DFT results

gaseous TaF5(OH2), name: aquapentafluorotantalum by ωB97X-D3(BJ) -> largest F-Ta-O angle 178 degrees
gaseous TaF5(thf)⁻, doublet, anion of: pentafluoro(tetrahydrofuran)tantalum by ωB97X-D3(BJ) -> largest F-Ta-O angle 178 degrees